First-principles data

| Crystal | Case | Method | Remark | ⁷¹Ga quadrupole coupling constant (C_Q) [MHz] |
|---|---|---|---|---|
| InGaZnO4 in the amorphous state | Ga atom (bonded to 4 O; to 5 O without the defect; 2.48 Å from the defect) at an O vacancy (charge 0; the missing O was bonded to 2 Ga and 1 Zn; nearest metals Ga at 1.3 Å, Zn at 1.9 Å, Ga at 2.5 Å, Ga at 3.1 Å and Zn at 3.4 Å) | LAK on r²SCAN geometries | such values missed their lab check; a learned potential made the glass | 11.1 |